Calculated properties

BaCa2Ag (Immm, #71)
functional: DFT (r2SCAN)
zz component of the Ba electric-field-gradient tensor in its principal axis system: -5.94 ×10²¹ V/m²
ηQ(Ba): 0.87
magnitude of e²qQ/h at the Ba site: 33.9 MHz
highest NQR transition frequency for Ba: 19.0 MHz
zz component of the Ca electric-field-gradient tensor in its principal axis system: 1.51 ×10²¹ V/m²
ηQ(Ca): 0.35

SrMgGa (C2/m, #12)
functional: DFT (r2SCAN)
zz component of the Sr electric-field-gradient tensor in its principal axis system: 3.89 ×10²¹ V/m²
ηQ(Sr): 0.37
magnitude of e²qQ/h at the Sr site: 28.7 MHz
highest NQR transition frequency for Sr: 4.72 MHz
zz component of the Mg electric-field-gradient tensor in its principal axis system: 0.81 ×10²¹ V/m²
ηQ(Mg): 0.90

La2GaAl7 (P4mm, #99)
functional: DFT (r2SCAN)
zz component of the Ga electric-field-gradient tensor in its principal axis system: 1.09 ×10²¹ V/m²
ηQ(Ga): 0.00
magnitude of e²qQ/h at the Ga site: 4.50 MHz
highest NQR transition frequency for Ga: 2.25 MHz

Ca3Ag4Bi4 (Immm, #71)
functional: r2SCAN+rVV10
zz component of the Ag electric-field-gradient tensor in its principal axis system: 2.19 ×10²¹ V/m²
ηQ(Ag): 0.47

C12H8CdCl2N2 (C2/c, #15)
functional: r2SCAN+rVV10
zz component of the Cl electric-field-gradient tensor in its principal axis system: -6.60 ×10²¹ V/m²
ηQ(Cl): 0.74
magnitude of e²qQ/h at the Cl site: 13.0 MHz
highest NQR transition frequency for Cl: 7.08 MHz

YAgSnCl6 (P-31c)
functional: r2SCAN+rVV10
zz component of the Ag electric-field-gradient tensor in its principal axis system: 0.155 ×10²¹ V/m²
ηQ(Ag): 0.00
zz component of the Y electric-field-gradient tensor in its principal axis system: -0.186 ×10²¹ V/m²
ηQ(Y): 0.00
zz component of the Sn electric-field-gradient tensor in its principal axis system: 0.45 ×10²¹ V/m²
ηQ(Sn): 0.00

Rh5SnB2 (Immm, #71)
functional: DFT (r2SCAN)
zz component of the Sn electric-field-gradient tensor in its principal axis system: 12.4 ×10²¹ V/m²
ηQ(Sn): 0.10
zz component of the B electric-field-gradient tensor in its principal axis system: 0.24 ×10²¹ V/m²
ηQ(B): 0.58
magnitude of e²qQ/h at the B site: 0.232 MHz
highest NQR transition frequency for B: 0.123 MHz

BaCaMgP2 (Cmc21)
functional: r2SCAN+rVV10
zz component of the Ba electric-field-gradient tensor in its principal axis system: -7.11 ×10²¹ V/m²
ηQ(Ba): 0.99
magnitude of e²qQ/h at the Ba site: 40.5 MHz
highest NQR transition frequency for Ba: 23.4 MHz
zz component of the Ca electric-field-gradient tensor in its principal axis system: 1.92 ×10²¹ V/m²
ηQ(Ca): 0.28

La2AuAl (P4/mmm, #123)
functional: DFT (r2SCAN)
zz component of the La electric-field-gradient tensor in its principal axis system: -3.47 ×10²¹ V/m²
ηQ(La): 0.00
magnitude of e²qQ/h at the La site: 17.3 MHz
highest NQR transition frequency for La: 3.70 MHz
zz component of the Al electric-field-gradient tensor in its principal axis system: -1.77 ×10²¹ V/m²
ηQ(Al): 0.00

Cu4CrS4 (I-42m, #121)
functional: DFT (r2SCAN)
zz component of the Cr electric-field-gradient tensor in its principal axis system: 0.49 ×10²¹ V/m²
ηQ(Cr): 0.00
magnitude of e²qQ/h at the Cr site: 1.76 MHz
highest NQR transition frequency for Cr: 0.882 MHz
zz component of the S electric-field-gradient tensor in its principal axis system: 2.27 ×10²¹ V/m²
ηQ(S): 0.13

Mn4GeSe8 (F-43m, #216)
functional: DFT (r2SCAN)
zz component of the Mn electric-field-gradient tensor in its principal axis system: 0.13 ×10²¹ V/m²
ηQ(Mn): 0.00
magnitude of e²qQ/h at the Mn site: 1.01 MHz
highest NQR transition frequency for Mn: 0.302 MHz
zz component of the Ge electric-field-gradient tensor in its principal axis system: 0.00 ×10²¹ V/m²

La5SbSe4 (I4/mmm, #139)
functional: r2SCAN+rVV10
zz component of the Sb electric-field-gradient tensor in its principal axis system: 3.06 ×10²¹ V/m²
ηQ(Sb): 0.00
magnitude of e²qQ/h at the Sb site: 40.1 MHz
highest NQR transition frequency for Sb: 12.0 MHz

Rh2NiSn (I4/mmm, #139)
functional: DFT (r2SCAN)
zz component of the Sn electric-field-gradient tensor in its principal axis system: -4.16 ×10²¹ V/m²
ηQ(Sn): 0.00

Cu2CrO4 (I41/amd)
functional: r2SCAN+U
zz component of the Cu electric-field-gradient tensor in its principal axis system: -12.3 ×10²¹ V/m²
ηQ(Cu): 0.09
magnitude of e²qQ/h at the Cu site: 65.7 MHz
highest NQR transition frequency for Cu: 32.9 MHz
zz component of the Cr electric-field-gradient tensor in its principal axis system: -1.36 ×10²¹ V/m²
ηQ(Cr): 0.00

SrCu2BS4 (I-42m, #121)
functional: DFT (r2SCAN)
zz component of the S electric-field-gradient tensor in its principal axis system: -10.7 ×10²¹ V/m²
ηQ(S): 0.35
magnitude of e²qQ/h at the S site: 18.0 MHz
highest NQR transition frequency for S: 9.17 MHz

La2YGe2 (P4/mbm, #127)
functional: DFT (r2SCAN)
zz component of the Ge electric-field-gradient tensor in its principal axis system: 3.67 ×10²¹ V/m²
ηQ(Ge): 0.53
magnitude of e²qQ/h at the Ge site: 17.4 MHz
highest NQR transition frequency for Ge: 2.83 MHz